Computed values

Within HSE06, the neutral magnesium vacancy (next to 1 Ga, 10 Mg and 1 Zn) in Mg14ZnGa (space group P-6m2) (48-atom simulation cell) (remark: doubtful) is found to have an electronic density of states near the Fermi level (within about 0.4 eV) of 0.309 states/eV per atom.
Sn substituting for Mg in MgYZn4 (space group P6/mmm) (1 in 6) was studied in r²SCAN, where its electronic density of states near the Fermi level (within about 0.4 eV) equals 0.413 states/eV per atom.
Within HSE06, neutral zirconium on the aluminum site (next to 9 Al, 4 Cu and 1 Zr) in ZrCu5Al7 (space group C2) (26-atom simulation cell) is found to have an electronic density of states near the Fermi level (within about 0.4 eV) of 0.258 states/eV per atom.
Within HSE06, silver replacing indium in AuCu3In (space group C2/c) (1/6 substitution) is found to have an electronic density of states near the Fermi level (within about 0.4 eV) of 0.231 states/eV per atom.